Calculated properties

Compound	Space group	System	Theory	Result
Sc15WSi32	P1	-	HSE	electronic density of states near the Fermi level (within about 0.4 eV) 0.289 states/eV per atom
Ir2AuZn3	P4/mmm	-	HSE	electronic density of states near the Fermi level (within about 0.2 eV) 0.197 states/eV per atom
ScMnGe (scandium manganese germanide)	P-62m, no. 189	(10-10) surface plane, d_slab = 22.6 Å	GGA-PBEsol	E_vac − EF 3.50 eV
RbICl (100)	P-1, no. 2	d_slab = 18.3 Å	r2SCAN+D3(BJ)-ATM	surface energy σ 0.23 J m-2